Computed values

Within DFT (PBE), Ni5Pt2Fe3 (space group C2/m) (+3% equibiaxial strain in (001)) is found to have an average volume per atom of 12.6 Å^3/atom.